Simulation summary

| Compound | Space group | Method | Result |
|---|---|---|---|
| Ho4B6O15 | C2/c | r²SCAN | nearest neighbours (B–O) 1.42 Å; nearest neighbours (Ho–O) 2.21 Å |
| CsK2LaBr6 | R3, No. 146 | r2SCAN+rVV10 | nearest neighbours (La–Br) 2.95 Å; nearest neighbours (K–Br) 3.18 Å; nearest neighbours (Cs–Br) 3.49 Å |